We ran r²SCAN+rVV10 on monoclinic potassium bismuth cadmium oxide K₃BiCd₂O₆ (C2/m, #12) and found that its computed bandgap is 1.6 eV. We ran DFT-r2SCAN on TaFeAl2 (P4/nmm) and found that its volume is 15 Å3/atom. When orthorhombic ZnSnN₂ (Pna2₁, #33) is calculated with DFT-r2SCAN, the enthalpy of formation is -0.1 eV per atom. We ran DFT-r2SCAN on the (001) surface of TaAs (I41md) and found that its E_surf is 2.3 J/m². When the (041) surface of Zr3O (Cmc21) is calculated with DFT-PBEsol, the E_surf is 1.9 J/m². We ran DFT-r2SCAN on triclinic Fe-Sn compound Fe₉Sn (P1̄, #2) and found that its enthalpy of formation is 0.0 eV per atom. When hexagonal zirconium tungsten nitride Zr₂WN₄ (P6₃/m, #176) is calculated with DFT-HSE06, the enthalpy of formation is -1.2 eV per atom. When Cu2Mg3O5 (C2/m) is calculated with r²SCAN+U, the volume is 10 Å3/atom.